r2SCAN gives the Se 3d core level of orthorhombic PdSe2 [Pbca] (reference: 2H-NbSe2, in space group 194) a binding energy with respect to E_F of 54.86 eV, a chemical shift of the core level of 1.76 eV, an initial-state shift of 1.79 eV and a final-state relaxation component of ΔBE of -0.04 eV.
r2SCAN predicts that hexagonal AlGd₃NiS₇ [P6₃] (remark: without LO-TO splitting) has a top zone-centre optical mode of 483 cm^-1.